DFT results

Calculations on La5Ge3N9 [Aea2] with DFT-r2SCAN yield an electron effective mass m$_{e}$* along the b direction of 1.3 m0, an electron mass parallel to the c-axis of 2.9 m0 and a m$_{e}$*[100] of 3.0 m0.

Calculations on FeGeF6 [P-1] with r2SCAN+U yield a conduction-band effective mass at 11° from the normal to the (001) plane of 0.57 m0, an effective electron mass at 11° to the b* axis of 0.62 m0 and an electron m* at 10° relative to the a axis of 0.66 m0.

With DFT-r2SCAN, we obtain for Fr2BaNb2O7 [C2/m] a m$_{e}$*[100] of 0.48 m0 and an electron effective mass m$_{e}$* along the b direction of 0.68 m0.

With DFT-r2SCAN, we obtain for alpha-barium dichromate an electron effective mass at 5° from the normal to the bc plane of 7.2 m0, an electron effective mass m$_{e}$* along the b direction of 11 m0 and a m$_{e}$* at 5° from c of 13 m0.

With r2SCAN+rVV10, we obtain for C5H2S4 [P212121] an electron effective mass m$_{e}$* along the b direction of 0.61 m0, a m$_{e}$*[100] of 2.9 m0 and an electron mass parallel to the c-axis of 9.7 m0.

With r2SCAN+rVV10, we obtain for BeIBr [Ima2] an electron effective mass m$_{e}$* along the b direction of 0.64 m0, a m$_{e}$*[100] of 0.68 m0 and an electron mass parallel to the c-axis of 0.86 m0.

Calculations on Os$_{2}$OF$_{8}$ [C2/m] with r2SCAN+rVV10 yield a conduction-band effective mass at 4° from the normal to the (001) plane of 2.4 m0 and an electron m* at 4° relative to the a axis of 34 m0.

Calculations on Y-114 (BaYCo$_{4}$O$_{7}$) [Cmc2$_{1}$] with r2SCAN+U yield a m$_{e}$*[100] of 8.9 m0 and an electron mass parallel to the c-axis of 16 m0.

Calculations on Ruddlesden–Popper Sr$_{3}$Ti$_{2}$O$_{7}$ [I4/mmm] with DFT-r2SCAN yield an effective mass of conduction electrons within the a–b plane of 0.45 m0.

Calculations on Tl3RuCl7 [Cm] with r2SCAN+rVV10 yield an electron effective mass m$_{e}$* along the b direction of 5.8 m0 and a m$_{e}$*[100] of 7.3 m0.

Calculations on ScPaI$_{6}$ [C2/m] with r2SCAN+rVV10 yield an effective electron mass m*$_{e}$ (∥ [101]) of 0.55 m0 and an effective electron mass m*$_{e}$ (∥ [10$\bar{1}$]) of 5.8 m0.

With DFT-r2SCAN, we obtain for SrCuHg$_{2}$F$_{8}$ [P$\bar{1}$] an effective mass of electrons at an angle of 22° to [1$\bar{1}$0] of 0.49 m0, an effective mass of electrons at an angle of 8° to [111] of 0.76 m0 and an effective mass of electrons at an angle of 5° to [11$\bar{1}$] of 0.99 m0.